DFT results

With PET-MAD-S 1.6 (machine-learned potential), we obtain for IrCu2 (P-3m1) a bulk modulus K of 184 GPa. With EAM (force field), we obtain for AgAu$_{4}$Ni (P4/mmm) (+1.5% shear deformation between [100] and [001]) (remark: without LO-TO splitting) a highest optical phonon frequency at Γ of 193 cm^-1. With PBEsol, we obtain for ordered La$_{2}$GaSi$_{0.5}$Ge$_{2.5}$ (C2) (remark: doubtful: the cell and its end members may not have kept one structure) a ΔH$_{mix}$ relative to La$_{2}$GaSi$_{3}$ (Imm2) and La$_{2}$GaGe$_{3}$ (Imm2) of 1.003 meV per atom. Calculations on Ga5P3As2 (Imm2) with PBEsol (remark: doubtful) yield a low-frequency dielectric constant of 13.8. With PBEsol, we obtain for ordered InP$_{0.6}$Sb$_{0.4}$ (I$\bar{4}$m2) an E$_{f}$ of -0.11 eV/atom. With PET-OMat-S (machine-learned potential), we obtain for AlSr$_{2}$O$_{3}$H (I4mm) (external pressure of 12 GPa) a volume of 12.0 A^3/atom. Calculations on SnCdNa$_{2}$Te$_{4}$ (I$\bar{4}$) with r2SCAN yield a low-frequency dielectric constant of 8.6. Calculations on ordered Mg$_{0.4}$Cd$_{0.6}$S (R$\bar{3}$m) (+1% (10$\bar{1}$0) biaxial strain) with HSE06 yield a computed band gap E$_{g}$ of 1.95 eV. With MACE-MPA-0+D3(BJ) (machine-learned potential), we obtain for ZnVBaF$_{6}$ (P312) a stiffness matrix element C44 of 28.79 GPa, a Poisson's ratio ν$_{H}$ in the Hill approximation of 0.361, a polycrystalline longitudinal sound velocity of 4.516 km s⁻¹, a transverse sound velocity v$_{t}$ of the polycrystalline aggregate of 2.104 km s⁻¹ and a Θ$_{D}$ (elastic) of 278.6 K. Calculations on ordered NaIn$_{0.5}$Ga$_{0.5}$S$_{2}$ (I$\bar{4}$) with G0W0+BSE yield a refractive index n at 589 nm with electron-hole interaction of 2.314. With vdW-DF-cx, we obtain for Zr$_{2}$CO (P4mm) (with the lattice vectors of Zr$_{2}$CN) a DOS within ~0.4 eV of E$_{F}$ of 0.320 states/eV per atom. With HISS, we obtain for ZnCoZr (Cmcm) (under uniaxial strain of -0.8% in the [001] direction) a computed band gap E$_{g}$ of 0.00 eV. Calculations on GaPt$_{2}$Ag$_{4}$Si (P$\bar{6}$m2) (with the lattice vectors of Mg$_{4}$Pt$_{2}$GaSi) with HISS yield a DOS within ~0.2 eV of E$_{F}$ of 0.353 states/eV per atom. With rev-vdW-DF2, we obtain for ordered MoS$_{1.5}$Te$_{0.5}$ (Pm) an E$_{f}$ of -0.82 eV/atom. With PBEsol, we obtain for Sc2ZnGeO6 (R3) an E$_{f}$ of -2.60 eV/atom. Calculations on ZnGeO$_{3}$ (Amm2) (under uniaxial strain of +2.4% in the [010] direction) with r2SCAN yield a strain energy per atom of 5.278 meV per atom and an axial stress under uniaxial loading (tensile positive) of 5.020 GPa. Calculations on NiPd$_{2}$V (P4/mmm) (with the lattice vectors of VPd$_{2}$Au) with PBEsol yield a magnetic moment of 0.02 μ_B/atom. With r2SCAN, we obtain for WNb$_{3}$ (Pm$\bar{3}$n) (+3.38% shear deformation between [001] and [110]) a lowest zone-centre optic mode frequency (negative when imaginary) of 94.84 cm^-1. Calculations on ordered In$_{0.5}$Ga$_{0.5}$S$_{0.75}$Se$_{0.25}$ (Cm) with r2SCAN (remark: doubtful: it includes the strain energy of another functional's geometry) yield an E$_{f}$ of -0.72 eV/atom. Calculations on SnSr$_{6}$GeNF (F$\bar{4}$3m) with HSE06 yield a lowest zone-centre optic mode frequency (negative when imaginary) of -36.65 cm^-1. With PET-MAD-S 1.6+D3(BJ) (machine-learned potential), we obtain for In$_{3}$P$_{2}$Sb (Cm) a bulk modulus K of 57 GPa. Calculations on ZrIr2Zn (P4/mmm) (+1.5% biaxial strain in the (110) plane, other dimensions held) with HSE06 yield a computed band gap E$_{g}$ of 0.00 eV. Calculations on AgNi$_{2}$Ir (R$\bar{3}$m) with r2SCAN yield an E$_{f}$ of 0.19 eV/atom. With PET-OMAD-S (machine-learned potential), we obtain for InCu$_{2}$Zr (Fm$\bar{3}$m) (external pressure of 8 GPa) (remark: without LO-TO splitting) a highest optical phonon frequency at Γ of 215 cm^-1.